First-principles data

compound	space group	case	functional	remark	result
a-Si3N4 surface bearing 4.3 NH2 groups and 4.3 NH groups per nm²	-	reaction Mo(CO)6 → MoC6O6(NH2)* (in which the surface's Si-N bond parts, with what it took from the surface in brackets) at a full inhibitor layer of trichloro(propyl)silane (bound by Si(nPr)Cl3 + H* → SiC3H7Cl2* + HCl; 2.6 per nm²), supercell area of 1.16 nm²	r2SCAN+rVV10	an unconfirmed saddle; one patch of a glass that a learned potential made; the slab has a lower form	reacting O-Si distance at the transition state 2.08 Å; reacting C-N distance at the transition state 1.49 Å; reacting Si-N distance at the transition state 2.09 Å
La3Pt3Bi4	I-43d	r2SCAN structure	r2SCAN + Boltzmann transport with a constant relaxation time	this method missed its lab check on Hall coefficients for a constant mean free path; without dispersion, so weakly bound layers or chains may lie too far apart	ordinary weak-field Hall coefficient at 295 K (negative if electron-like) -19.8 ×10⁻¹⁰ m³/C
one N atom replacing one O atom in amorphous In-Ga-Zn oxide (In:Ga:Zn atomic ratio 2:1:2)	-	O site with d(O–Ga) = 1.94 Å, d(O–Zn) = 1.98, 1.99 Å and d(O–In) = 2.22 Å in the defect-free cell, εF at CBM, μ = ½E(N2) and ½E(O2)	HSE06 (relaxed in HSE06)	a learned potential made the glass; not checked against measurements, and a related check on crystals missed; one site in one model; includes a lasting rearrangement of the glass	formation energy (charge +1) 5.44 eV; formation energy (charge 0) 4.92 eV
aluminium nitride	P6_3mc	ordered alloy with As on 1 of 8 N sites, wurtzite, charge-neutral Al8N7As supercell, space group P3m1, uniaxial tension along [0001], other stress components relaxed	GGA-PBEsol	-	true tensile stress (at 1% tensile strain) 2.81 GPa; true tensile stress (at 2.5% tensile strain) 7.02 GPa; true tensile stress (at 5% tensile strain) 13.9 GPa; true tensile stress (at 7.5% tensile strain) 20.1 GPa; true tensile stress (at 8.8% tensile strain) 22.8 GPa; true tensile stress (at 10% tensile strain) 25.3 GPa
gaseous SiH3(dmae)	-	name: (2-dimethylaminoethoxy)silane	ωB97X-D3(BJ)	-	Si-H distance (center to ligand) 1.488 Å; Si-O distance 1.657 Å; Si-N distance 2.648 Å; smallest H-Si-H angle 105 degrees; largest H-Si-H angle 112 degrees; smallest H-Si-N angle 75 degrees
non-crystalline InGaZnO4	-	Zn atom (neighbours O at 1.95, 1.96 and 2.00 Å; H at 1.63 Å; nearest metal Ga at 2.95 Å; 1.63 Å from the defect) at an O vacancy holding two H (charge 0; as two H on metals; the missing O was bonded to 2 Ga and 1 Zn; nearest metals Ga at 1.9 Å, Zn at 2.1 Å, Ga at 2.5 Å, Ga at 3.1 Å and Zn at 3.4 Å)	r²SCAN	such values missed their lab check; a learned potential made the glass	quadrupole coupling C_Q of ⁶⁷Zn -13.7 MHz; field-gradient asymmetry η 0.61
polar orthorhombic (Pca21) ZrO2 with Ta on 12.5% of the cation sites and N on 6.25% of the anion sites	-	stress-free, one quasi-random Zr28Ta4O60N4 cell, single domain, axis 1 the long one and 3 along the polarization as counted from fluorite	GGA-PBEsol	not checked against measurements	piezoelectric constant e33 -1.34 C/m²; piezoelectric constant e31 -1.80 C/m²; piezoelectric constant e32 -1.79 C/m²; piezoelectric constant e15 -0.36 C/m²; piezoelectric constant e24 0.84 C/m²
gaseous AuMe(PH3)⁺	-	doublet, cation of: methyl(phosphine)gold	ωB97X-D3(BJ)	-	zero-point energy 1.664 eV
Zn in place of one Ni atom in the top plane of the ferromagnetic Ni(111) surface	-	-	r2SCAN+rVV10 on rescaled rev-vdW-DF2 geometries	the same calculation in rev-vdW-DF2 missed its lab check on pure metals	substitution energy (Zn taken from solid Zn, Ni returned to ferromagnetic solid Ni) -0.79 eV; segregation energy (from the like site 4.0 Å deep, negative if this site is favored) -0.44 eV
F⁻ attack on a Si(OH)3-OSi(OH)3 cluster representing SiO2 with Si–O bond rupture in aqueous medium	-	1 M etchant, 6 more waters treated explicitly, associative channel	ωB97M-V/C-PCM//B3LYP-D4	this method missed its lab check	Gibbs energy barrier at 25 °C (largest rise from the reactants or any minimum reached first) 61.3 kJ/mol; log10 of the Eyring rate per bond in s⁻¹ (25 °C, 1 mol/L of etchant) 2.1
gaseous Mo(OH)2Br2	-	-	PW6B95-D3(BJ)//ωB97X-D3(BJ)	the singlet is spin-contaminated, so the true gap may be twice this	energy of the singlet relative to the triplet 32.8 kJ/mol
cyclo[CH(O)CHCH2CH2CHCH]* → chd* + O* on Ir(111)	-	chd: 1,3-cyclohexadiene	harmonic transition-state theory on optB88-vdW//rev-vdW-DF2	the same calculation in rev-vdW-DF2 missed its lab check on barriers	log10 of the forward rate constant in s⁻¹ (200 °C) 3.0; log10 of the forward rate constant in s⁻¹ (300 °C) 4.8; log10 of the forward rate constant in s⁻¹ (400 °C) 6.1; log10 of the backward rate constant in s⁻¹ (300 °C, per site at unit coverages) -0.4
the product complex of the gas-phase ligand exchange NiCl2 + Al(CH3)3 → Ni(CH3)Cl + Al(CH3)2Cl	-	triplet	PW6B95-D3(BJ)//ωB97X-D3(BJ)	not checked against measurements	enthalpy at 298 K relative to the separated reactants -162.3 kJ/mol
W (110), bare	-	full inhibitor layer of (diethylamino)trimethylsilane (bound by SiMe3(NEt2) → SiC7H18N* + ½ H2), surface cell area 1.48 nm², 2.0 molecules nm⁻²	r2SCAN+rVV10	-	work function 2.85 eV
Si(100)-(2×1) with H-Si-Si-H dimers versus OH-terminated amorphous SiO2 (4.1 groups/nm²)	-	initial uptake of (2,4-dimethylpentadienyl)(ethylcyclopentadienyl)ruthenium with no inhibitor, precursor gas at 10 Pa	transition-state theory on HSE06-D3(BJ)//r2SCAN+rVV10 (no better than guessing on published processes)	r2SCAN+rVV10 missed its lab check on sticking probabilities; first steps on ideal surfaces, not a film's selectivity; one patch of a glass that a learned potential made; the limits are for a further step that takes 1 s or no time; the slab has a lower form; this approach missed its lab check on selectivity; uptake on SiO2 is rough	lower limit of log10 of the uptake rate on H-terminated Si over that on SiO2 (150 °C) -16.0; upper limit of log10 of the uptake rate on H-terminated Si over that on SiO2 (150 °C) -8.0
MoI4 + SiH3 → MoI3 + SiH3I (abstraction, gas phase)	-	-	r2SCAN-D4//ωB97X-D3(BJ)	the same calculation in ωB97M-V missed its lab check on activation energies	activation enthalpy at 298 K (from separated reactants, quartet path) -42.7 kJ/mol